Computed values

DFT-PBEsol run on monoclinic PdNiAu2Sn6 [P2_1/c] finished: bulk modulus = 78 GPa
DFT-PBEsol run on orthorhombic TiPt4 [Imma], (0 0 1) slab, 14.0 Å thick layer finished: surface energy = 2.15 J/m2
DFT-HSE06 run on monoclinic CaMgAuAl [C2/m], (0 0 1) slab, 7.6 Å thick layer (remark: doubtful: it includes the strain energy of another functional's geometry) finished: surface energy = 0.92 J/m2
HSE06+D3(BJ) run on monoclinic As3Se4 [C2/m] finished: density of states within about 0.4 eV of the Fermi level = 0.149 states/eV per atom
r2SCAN+rVV10 run on orthorhombic Ca8PdAu5Zn2 [Fmm2] finished: volume = 24.8 Å³/atom
DFT-HSE06 run on Zn3STe2 [P63mc], neutral H interstitial, 36-atom cell, from the pure elements finished: defect formation energy = 1.60 eV
HISS run on tetragonal Sr2Rh4AgSn3 [P-4m2] finished: density of states within about 0.4 eV of the Fermi level = 0.298 states/eV per atom
PBEsol+DMFT run on tetragonal HfMnAu4 [P4/mmm], Zr dopant on a Hf site (Zr_Hf), sublattice concentration 1/4 finished: largest lasting moment of a d shell in the paramagnet = 3.911 μB, largest instantaneous moment of a d shell = 3.996 μB
SOGGA11 run on monoclinic CaGa4O7 [C2/c], Ti dopant on a Ga site (Ti_Ga) (site 2 of 2), sublattice concentration 1/8 finished: net spin moment of the cell = 0.944 μB, largest spin moment on one atom = 0.722 μB
DFT-PBEsol run on cubic KBaHgSb [F-43m] finished: energy of formation = -0.67 eV/atom
DFT-PBEsol run on monoclinic CsTlTeSe2 [C2/m], (0 1 0) slab, 10.7 Å thick layer finished: surface energy = 0.18 J/m2
DFT-r2SCAN run on monoclinic Ca2RuCoSn4 [Pm] finished: lattice constant a = 4.256 Å, lattice constant b = 7.441 Å, lattice constant c = 5.881 Å, density = 6.838 g/cm³, mean distance to the nearest neighbour = 2.755 Å, mean distance from Co to its 9 nearest neighbours = 2.835 Å
DFT-HSE06 run on monoclinic Mn2TiS4 [C2/m], (0 1 0) slab, 4.9 Å thick layer (remark: doubtful: the result may owe much to the strain of another method's geometry) finished: net moment = 1.14 μB/atom
DFT-r2SCAN run on GeSe2 [I-42d], Cu substituting for Ge, 1 in 10 finished: lattice constant a = 5.941 Å, lattice constant c = 9.356 Å, mean distance from the doped site to its 4 nearest neighbours = 2.341 Å, change in volume per atom = -2.439 %
DFT-PBEsol run on cubic Fe13Ge3 [Pm-3m], Al dopant on a Ge site (Al_Ge), sublattice concentration 1/6 finished: density of states within about 0.4 eV of the Fermi level = 0.991 states/eV per atom, spin polarisation near the Fermi level = -2.47 %, net spin moment of the cell = 49.65 μB, largest spin moment on one atom = 2.458 μB
DFT-r2SCAN run on tetragonal SrLaRu2Si2 [P4mm], neutral Ru on the La site (Ru_La), 24-atom supercell, elemental reference states finished: defect formation energy = 4.03 eV
r2SCAN+D3(BJ) run on monoclinic Al6Te7Se [Pm] finished: density of states within about 0.4 eV of the Fermi level = 0.193 states/eV per atom
HSEsol run on orthorhombic LuSBr [Pmmn], neutral H in an interstitial position (H_i), 24-atom simulation cell finished: calculated widest gap near the Fermi level = 1.417 eV, calculated gap between filled and empty levels = 1.350 eV, net spin moment of the cell = 1 μB, largest spin moment on one atom = 0.406 μB
WC run on monoclinic W2Pt4Ni3 [C2/m], (0 0 1) slab, 15.1 Å thick layer finished: work function = 4.68 eV
r2SCAN+D4 run on monoclinic Cs3RbCu2P2 [Pm], neutral Cu on the P site (Cu_P) (10-fold site), 32-atom supercell, elemental reference states finished: defect formation energy = 3.85 eV
DFT-r2SCAN run on orthorhombic Ca5InGa2 [Fmmm], neutral vacancy on the Ca sublattice (V_Ca) (14-fold site), 32-atom simulation cell finished: mean outward shift of the defect site's first shell of neighbours = -0.037 Å, largest shift of a host atom = 0.202 Å
PBEsol+SOC run on MnAl6Si2 [P-62m], (10-10) surface, 5.9 Å film finished: work function = 4.19 eV
rMS-RPBEl run on triclinic Mg2Sc3Ag3 [P-1], neutral Ag on the Sc site (Ag_Sc) (next to 6 Ag, 4 Mg and 4 Sc), 32-atom supercell, elemental reference states (remark: doubtful: it includes the strain energy of another functional's geometry) finished: defect formation energy = 0.29 eV
PET-OMAD-S (machine-learned potential) run on PbFCl-type BaFI, (1 0 0) slab, 6.9 Å thick layer finished: surface energy = 0.35 J/m2